Q: What does PBEsol give for the (110) facet of γ-Nb4N3?
A: The surface formation energy is 2.6 J/m2.

Task: estimate the r2SCAN result for YCuTe2 in P3m1.
Answer: average volume per atom 28 Å³ per atom

Task: estimate the r2SCAN result for Ta2Nb in P-3m1.
Answer: mass density 13.95 g/cm³, energy above the lowest-energy combination of other phases 0 meV per atom, cohesion energy 7.46 eV/atom and DOS at EF 1.19 per eV per atom

Q: What does r2SCAN give for the (321) surface of AcAg in Pm-3m?
A: The surface formation energy is 0.8 J/m2.